First-principles data

Calculations on Cu4B4TeSSe6 [P1] with DFT-r2SCAN yield a conduction-band effective mass of 0.40 m_0. With HSE03, we obtain for Pd2Ni [I4/mmm] (spins alternating (110) planes) (remark: doubtful: it includes the strain energy of another functional's geometry) an energy with respect to the ferromagnetically initialized state of 119.7 meV per Ni atom. Calculations on H1 S2 Sb1 [C2/m] with DFT (LDA) yield a calculated band gap of 0.99 eV. With DFT (LDA), we obtain for Co1 Mo4 Nb5 [P4/mmm] a reflectivity R(λ = 589 nm) of 61.34 %, an index of refraction at 589 nm of 3.155, an extinction coefficient at 589 nm of 3.922, an index of refraction at 193 nm of 0.819 and an extinction coefficient at 193 nm of 2.937. Calculations on O6 Sc3 Y1 [R-3] with DFT-HSE06 yield an atomic volume of 13.2 Å³ per atom. Calculations on ordered CaMg0.25Zn0.75Ge [Imm2] with SevenNet-0 (machine-learned potential) yield a lowest zone-centre optic mode frequency (negative when imaginary) of -69.87 1/cm. With HSE12s, we obtain for Li2 Mg1 S4 Sn1 [I-4] a calculated Eg^dir of 3.771 eV. Calculations on Ti2NbMn3 [P4/mmm] (-2.25% uniaxial strain along [001]) with DFT-r2SCAN yield a reflectivity R(λ = 589 nm) of 57.02 %, an index of refraction at 193 nm of 0.745 and an extinction coefficient at 193 nm of 2.699.